DFT results

1. IrPtZn6 (Pmm2): r2SCAN meta-GGA number of electrons in occupied 5d states per Ir atom 8.6, normalized first moment of the occupied Ir 5d projected density of states about E_F -2.71 eV, number of electrons in occupied 5d states per Pt atom 9.4, normalized first moment of the occupied Pt 5d projected density of states about E_F -3.75 eV, number of electrons in occupied 3d states per Zn atom 10, normalized first moment of the occupied Zn 3d projected density of states about E_F -7.71 eV
2. triclinic Au3InPd7 (No. 1): r2SCAN meta-GGA number of electrons in occupied 4d states per Pd atom 9.4, normalized first moment of the occupied Pd 4d projected density of states about E_F -2.22 eV, number of electrons in occupied 5d states per Au atom 9.7, normalized first moment of the occupied Au 5d projected density of states about E_F -4.08 eV, number of electrons in occupied 5s states per In atom 1.1, normalized first moment of the occupied In 5s projected density of states about E_F -6.39 eV